Computed values

We ran Boltzmann equation in PET-MAD, on a structure that the potential relaxed and DFT didn't on Tl2Pb2O3 (space group P21/c) (temperature: 300) and found that its directionally averaged lattice contribution to the thermal conductivity at 300 K (MLFF + BTE) is 0.62 W m⁻¹ K⁻¹, its κL along the highest-κL direction (BTE, MLIP, 300 K) is 0.86 W m⁻¹ K⁻¹, its min. principal κL (300 K, BTE, MLIP) is 0.39 W m⁻¹ K⁻¹, its κL,max/κL,min at 300 K (MLIP, BTE) is 2.21, its average isotopically pure lattice thermal conductivity at 300 K (BTE, machine-learning potential) is 0.62 W m⁻¹ K⁻¹ and its average phonon linewidth-to-frequency ratio at 300 K from the Boltzmann transport equation with a machine-learned interatomic potential is 7.86 %.
When Na₂CaCrRe₂B₆P₁₂ (space group Cm, monoclinic) (temperature: 300) is calculated with DFT-r2SCAN, the c-axis κ_lat at 300 K from first-principles Boltzmann transport (r²SCAN) is 5.00 W m⁻¹ K⁻¹.
We ran r²SCAN+rVV10 on a (102)-oriented surface of Cs₂AuH₂I (space group P4/mmm, tetragonal) and found that its surface energy per unit area is 0.22 J/m2.
When Ag₂CuTaS₄ (space group Pmn2₁, orthorhombic) is calculated with DFT-HSE06 (remark: with a line 91% as strong at 375 cm⁻¹), the HSE06 frequency of the most intense IR mode is 398 cm-1.
When Cu2Te2Se (space group P-1) is calculated with DFT-r2SCAN, the bulk modulus B0 is 37 GPa.
We ran Boltzmann equation in r²SCAN on Ga₂SiS (space group I-42d, tetragonal) (temperature: 300) and found that its average lattice thermal conductivity at 300 K (r2SCAN) is 13.1 W m⁻¹ K⁻¹, its smallest eigenvalue of the κL tensor at 300 K (r2SCAN-BTE) is 12.69 W m⁻¹ K⁻¹, its anisotropy factor κ_lat(max)/κ_lat(min) at T = 300 K from the BTE with the r2SCAN meta-GGA is 1.09, its r2SCAN Boltzmann-equation mean phonon linewidth relative to frequency at 300 K is 1.45 % and its fraction of the phonon thermal conductivity carried by interband tunneling at 300 K (r2SCAN BTE) is 1.35 %.
We ran DFT-HSE06 on ZnBeS₂ (space group Cm, monoclinic) and found that its net spin moment is 0.00 Bohr magnetons per atom.
When PbLaCuSe₃ (space group Pnma, orthorhombic) is calculated with DFT-HSE06, the mean atomic volume is 25.1 Å3/atom.
When Cs₄ZnP₂ (space group R-3m, rhombohedral) is calculated with DFT-HSE06, the calculated smallest direct gap is 1.75 eV, the calculated electronic band gap Eg with SOC included is 1.43 eV, the D_calc is 3.58 g/cm^3 and the E_hull (compound itself excluded from the hull) is -86 meV atom⁻¹.
When mercury diiodate (space group Pca2₁, orthorhombic) is calculated with r²SCAN+rVV10, the shear elastic modulus is 20 GPa and the Young's modulus E is 52 GPa.
When Cu(BF₄)F (space group P2₁/c, monoclinic) is calculated with r²SCAN+U+rVV10, the maximum local magnetic moment is 0.79 μB, the μ0M is 0.00 T and the energy advantage of parallel spin alignment over the best alternative arrangement is -11.5 meV per magnetic atom.
We ran AMSET without the carriers' screening of phonons (r²SCAN's bands fitted to HSE06's, with spin-orbit coupling) on BiRhSe (space group Pbca, orthorhombic) (temperature: 600, bands: hse06, carriers: electrons, doping: 19) and found that its n-type Seebeck coefficient S (10¹⁹ cm⁻³, 600 K, AMSET) is -372 uV/K, its maximum n-type power factor at 600 K (AMSET) is 81.7 μW/(cm K²), its AMSET power factor at 600 K and optimal electron doping along the most favourable axis is 103.7 μW/(cm K²), its thermoelectric power factor (PF) anisotropy ratio, best/worst axis, with electron doping optimised for the best axis (AMSET, T = 600 K) is 2.1 and its zT_max (n-type, 600 K, assumed κ_lat) is 1.75.
When Sc5Pt2Au3PbSn2Bi2 (space group Imm2) is calculated with perturbation theory (r²SCAN), the high-frequency dielectric constant used as input to AMSET is 22.1.
When ZrSn3O8 (space group Pmmm) (temperature: 300, grain: 1000) is calculated with Boltzmann equation in r²SCAN, the average lattice thermal conductivity at 300 K from the Boltzmann transport equation with r2SCAN is 31.95 W m⁻¹ K⁻¹, the smallest eigenvalue of the κL tensor at 300 K (r2SCAN-BTE) is 26.31 W m⁻¹ K⁻¹, the anisotropy factor κ_lat(max)/κ_lat(min) at T = 300 K from the BTE with the r2SCAN meta-GGA is 1.61, the r2SCAN Boltzmann-equation mean phonon linewidth relative to frequency at 300 K is 1.00 %, the fraction of the phonon thermal conductivity carried by interband tunneling at 300 K (r2SCAN BTE) is 1.00 % and the orientationally averaged lattice thermal conductivity κ_lat for 1000 nm grains at 300 K from the Boltzmann transport equation with r2SCAN is 27.01 W m⁻¹ K⁻¹.
When Lu₅Pb₃Ge (space group Cmc2₁, orthorhombic) is calculated with DFT-r2SCAN, the D_calc is 10.97 g/cm^3, the cohesive energy (E_coh) is 4.44 eV per atom and the DOS at the Fermi level is 0.327 per eV per atom.
We ran r²SCAN+U on a (11-1)-oriented surface of wolframite-type iron orthovanadate and found that its surface energy per unit area is 0.79 J/m2.
We ran DFT-r2SCAN on Al4Si3N8 (space group P3m1) and found that its calculated band gap is 2.90 eV.
We ran DFT-r2SCAN on Be₅PdTe₆ (space group P4₂/mmc, tetragonal) and found that its net spin moment is 0.00 Bohr magnetons per atom.
When Sr₃Bi₂O₆ (space group R3c, rhombohedral) is calculated with r²SCANh, the calculated band gap is 3.77 eV.
When LiYAlB₆ (space group Pmma, orthorhombic) (spin-orbit: if heavy) is calculated with DFT-r2SCAN, the ρph(300 K) along the best-conducting direction (r2SCAN, SOC-corrected where applicable) is 5.44 μΩ·cm, the maximum-to-minimum directional resistivity ratio from r2SCAN with any spin-orbit coupling correction is 4.39, the phonon contribution to the resistivity at 77 K from Ziman's formula with the r2SCAN functional and any spin-orbit coupling (SOC) correction is 0.40 μΩ·cm, the temperature coefficient of the phonon-limited resistivity at 300 K is 0.575 % per K, the τ_Drude (300 K, r2SCAN, SOC-corrected where applicable) is 22.9 fs and the bare plasma frequency from the r2SCAN functional, after any correction for spin-orbit effects is 4.45 eV.
When ZnGa₃HfN₅ (space group R3m, rhombohedral) is calculated with r²SCAN+rVV10, the shear elastic modulus is 111 GPa and the Young's modulus E is 280 GPa.
We ran DFT-HSE06 on Ca₂Mg₂(CN₂)N₂ (space group R-3m, rhombohedral) and found that its calculated smallest direct gap is 4.23 eV, its D_calc is 2.68 g/cm^3 and its E_hull (compound itself excluded from the hull) is 12 meV atom⁻¹.
We ran r²SCAN+rVV10 on Pt₂SnSiSe₂ (space group P2₁, monoclinic) and found that its D_calc is 10.02 g/cm^3, its E_hull (compound itself excluded from the hull) is 40 meV atom⁻¹ and its cohesive energy (E_coh) is 4.98 eV per atom.
We ran DFT-r2SCAN on Rb3PO4 (space group Pnma) and found that its mean atomic volume is 19.1 Å3/atom.
We ran HSE06 with spin-orbit coupling where it matters, over all directions on GaAlSi₄As₂ (space group P6₃mc, hexagonal) and found that its CBM effective mass is 0.35 m_e.
We ran DFT-r2SCAN on ZnGaON (space group R3m) and found that its D_calc is 5.93 g/cm^3 and its cohesive energy (E_coh) is 4.13 eV per atom.
We ran r²SCAN+rVV10 on a (101)-oriented surface of HP3-silicon(IV) sulfide and found that its surface energy per unit area is 0.89 J/m2.
We ran DFT-PBEsol on PtAu₂Al₆ (space group Immm, orthorhombic) and found that its formation energy from the elements is -0.60 eV per atom.
When Sr₂ZnTaO₆ (space group R-3, rhombohedral) is calculated with r²SCAN+D3, the maximum local magnetic moment is 0.15 μB, the μ0M is 0.09 T, the abs((N_↑ − N_↓)/(N_↑ + N_↓)) at EF is 77 % and the energy advantage of parallel spin alignment over the best alternative arrangement is 17 meV per magnetic atom.
When AuSnTe (space group P2₁3, cubic) is calculated with r²SCAN+rVV10, the D_calc is 9.50 g/cm^3, the E_hull (compound itself excluded from the hull) is -7 meV atom⁻¹, the cohesive energy (E_coh) is 3.46 eV per atom and the DOS at the Fermi level is 0.36 per eV per atom.
When Be₅Si₂N₆ (space group C2/c, monoclinic) is calculated with DFT-r2SCAN, the bulk modulus B0 is 226 GPa.
We ran DFT-r2SCAN on DyNi₄Cd (space group F-43m, cubic) and found that its avg. imaginary dielectric constant from band-to-band transitions (800–2500 nm) is 51.3, its volume-normalized absorption cross-section of a small spherical particle in water, averaged over λ = 700–1350 nm is 3.9 μm² per μm³ and its volume-normalized absorption cross-section of a small spherical particle in water, averaged over λ = 400–700 nm is 21.1 μm² per μm³.